We ran rVV10 on $\mathrm{Sb_{Te}}$ (site 3 of 5) in trigonal W$_4$Se$_3$Te$_5$ (space group P3m1) (1/15 substitution) and found that its substitution energy E$_{sub}$ is 1.1 eV.

When $\mathrm{Sn_{Cr}}$ in tetragonal niobium chromium nitride (NbCrN) (space group P4/nmm) (1/8 substitution) is calculated with SCAN+rVV10 (remark: doubtful: it includes the strain energy of another functional's geometry), the substitution energy E$_{sub}$ is 2.3 eV.